## a shorted capacitor of polar (Pca21) HfO2 (001) between Mo(110) electrodes, 8 cation planes thick, bcc Mo strained to fit the film, abrupt single-domain model, polarization counted from cubic fluorite, with 1 O added for each outermost cation at its top interface, polarized toward the top interface
PBEsol on r2SCAN+rVV10 geometries results
remark: not checked against measurements
ΔΦBn (top interface, vs. stoichiometric interface): -0.45 eV

## Pca2_1 Hf₀.₅Zr₀.₅O₂(111) ferroelectric capacitor with Ir(111) electrodes under short-circuit boundary conditions, 6 cation planes thick, ordered alloy, fcc Ir strained to fit the film, abrupt single-domain model, polarization counted from cubic fluorite, with 1/2 N added for each outermost cation at its top interface, polarized away from the top interface
r2SCAN+rVV10 results
remark: not checked against measurements
ΔΦBn (top interface, vs. stoichiometric interface): 0.69 eV

## orthorhombic (Pca2_1) ZrO₂(001) ferroelectric capacitor with W(110) electrodes at zero bias, 8 cation planes thick, bcc W strained to fit the film, abrupt single-domain model, polarization counted from cubic fluorite, with 1/2 F added for each outermost cation at its top interface, polarized toward the top interface
r2SCAN+rVV10 results
remark: not checked against measurements
ΔΦBn (top interface, vs. stoichiometric interface): -0.19 eV

## a shorted capacitor of tetragonal (P4mm) BaTiO3 (001) between Pt(001) electrodes, 17 cation planes thick, ending in BaO, fcc Pt strained to fit the film, abrupt single-domain model, with Ca in place of all the outermost cations at its top interface, polarized away from the top interface, reached by spontaneous reversal from the opposite polarity
TASK on r2SCAN+rVV10 geometries results
remark: not checked against measurements
shift of the top interface's electron barrier from the stoichiometric interface's (with the stoichiometric capacitor polarized the opposite way): -0.14 eV

## wurtzite-phase Al₀.₆₇Sc₀.₃₃N (0001) layer between two grounded Ti-terminated TiN (111) contacts, 8 cation planes thick, ordered alloy with zigzag chains of the rarer cation, rock-salt TiN strained to fit the film, abrupt single-domain model, with Hf in place of all the outermost cations at its top interface, polarized away from the top interface
LDA on r2SCAN+rVV10 geometries results
remark: not checked against measurements; the electrode is strained by up to 5.6%
ΔΦBn (top interface, vs. stoichiometric interface): -0.01 eV

## orthorhombic (Pca2_1) Hf₀.₅Zr₀.₅O₂(001) ferroelectric capacitor with W(110) electrodes at zero bias, 8 cation planes thick, ordered alloy, bcc W strained to fit the film, abrupt single-domain model, polarization counted from cubic fluorite, with Mo in place of all the outermost cations and 1 O added for each outermost cation at its top interface, polarized away from the top interface
PBEsol on r2SCAN+rVV10 geometries results
remark: not checked against measurements; sensitive to spin
ΔΦBn (top interface, vs. stoichiometric interface): 0.61 eV

## orthorhombic (Pca2_1) ZrO₂(111) ferroelectric capacitor with Ru(0001) electrodes at zero bias, 6 cation planes thick, hcp Ru strained to fit the film, abrupt single-domain model, polarization counted from cubic fluorite, with 1/2 N added for each outermost cation at its top interface, polarized toward the top interface
TASK on r2SCAN+rVV10 geometries results
remark: not checked against measurements
ΔΦBn (top interface, vs. stoichiometric interface): 0.20 eV

## a shorted capacitor of polar (Pca21) Hf0.5Zr0.5O2 (001) between Ti-ended TiN(111) electrodes, 8 cation planes thick, ordered alloy, rock-salt TiN strained to fit the film, single domain, polarization counted from cubic fluorite, with Ge in place of all the outermost cations at its top interface, polarized away from the top interface
PBEsol on r2SCAN+rVV10 geometries results
remark: not checked against measurements; an interface reacted; the film became distorted at an interface; the reference film became distorted at an interface
ΔΦBn (top interface, vs. stoichiometric interface): 1.31 eV